Task: estimate the DFT-PBE result for CaLuIr2 in #225.
Answer: formation energy from the elements -0.48 eV/atom

Task: estimate the DFT-r2SCAN result for V3GaB5 in #164.
Answer: formation energy from the elements -0.69 eV/atom

Q: What does vdW-DF3-opt2 give for thorium nitride fluoride in #166?
A: The formation energy from the elements is -3.01 eV/atom.

Q: What does DFT-PBE give for CsW2P2 in #139?
A: The formation energy from the elements is -0.26 eV/atom.

Task: estimate the r²SCAN+rVV10 result for Hg7P4Cl6 in #205.
Answer: formation energy from the elements -0.56 eV/atom

Task: estimate the DFT-r2SCAN result for Cs2B9C2N7 in #38.
Answer: formation energy from the elements -1.06 eV/atom

Q: What does HSE06+D3 give for CaPbHg6Cl18 in #5?
A: The formation energy from the elements is -0.99 eV/atom.

Task: estimate the DFT-r2SCAN result for LiAg2PO4 in #82.
Answer: formation energy from the elements -1.68 eV/atom

Task: estimate the DFT-r2SCAN result for AcIrGaSn2 in P4/nmm (no spin).
Answer: formation energy from the elements -0.52 eV/atom

Q: What does r²SCAN+rVV10 give for potassium azide in #205?
A: The formation energy from the elements is -0.20 eV/atom.
Experiment gives KN3 (I4/mcm) a formation enthalpy of -0.33 kcal/mol.

Q: What does r²SCAN+rVV10 give for Pd3Tl in #221?
A: The formation energy from the elements is -0.23 eV/atom.

Task: estimate the DFT-r2SCAN result for Ba3PbNd8Pd4O20 in #1.
Answer: formation energy from the elements -2.76 eV/atom

Q: What does DFT-r2SCAN give for Zn2P2O7 in P21/c?
A: The formation energy from the elements is -2.18 eV/atom.
Experiment gives Zn2P2O7 (C2/c) a formation enthalpy of -600 kcal/mol (single crystal, 298.15 K).

Task: estimate the vdW-DF3-opt2 result for HgNb2Te4 in P3m1.
Answer: formation energy from the elements -0.34 eV/atom

Q: What does DFT-r2SCAN give for zinc metaborate in #148?
A: The formation energy from the elements is -2.27 eV/atom.

Task: estimate the r²SCAN+rVV10 result for LiYTe2 in #122.
Answer: formation energy from the elements -1.28 eV/atom

Task: estimate the DFT-r2SCAN result for K2Pd6Sb in #12.
Answer: formation energy from the elements -0.15 eV/atom

Q: What does r²SCAN+rVV10 give for alpha-zirconium nitride iodide in #59?
A: The formation energy from the elements is -1.67 eV/atom.

Task: estimate the DFT-r2SCAN result for Ba2PtAg in #59.
Answer: formation energy from the elements -0.58 eV/atom

Q: What does DFT-r2SCAN give for Cu5Be2In in #123?
A: The formation energy from the elements is -0.05 eV/atom.

Q: What does DFT-r2SCAN give for Y2PdAg in Fm-3m?
A: The formation energy from the elements is -0.59 eV/atom.

Q: What does r²SCAN+rVV10 give for thorium nitride iodide in #166?
A: The formation energy from the elements is -1.96 eV/atom.

Task: estimate the r²SCAN+rVV10 result for Hf2N2Po in #15.
Answer: formation energy from the elements -1.57 eV/atom

Q: What does DFT-r2SCAN give for EuNi2Sb2 in #139?
A: The formation energy from the elements is -0.59 eV/atom.